First-principles data

| Compound | Symmetry | Case | Functional | Remark | Result |
|---|---|---|---|---|---|
| amorphous indium-gallium oxide (1:1 In:Ga) | - | In atom (bonded to 6 O; 2.73 Å from the defect) at an O vacancy holding one H (charge -1; as H on metal; the missing O was bonded to 3 In and 1 Ga; nearest metals Ga at 1.7 Å, In at 2.0 Å, In at 2.4 Å, In at 2.7 Å and In at 2.9 Å) | DFT-r2SCAN | such values missed their lab check, which had only other elements; a learned potential made the glass; the structure isn't a minimum in HSE06; it may ionize in a larger cell; metals trap two of the electrons, and in HSE06 such forms are almost never as stable as charge +1 | quadrupole coupling C_Q of ¹¹⁵In -196 MHz; field-gradient asymmetry η 0.53 |
| TiSi2 | Cmcm | Fe on Si's site, the lowest of the inequivalent sites | DFT-r2SCAN | not checked against measurements | solution energy (against bulk Fe and bulk Si) 0.46 eV |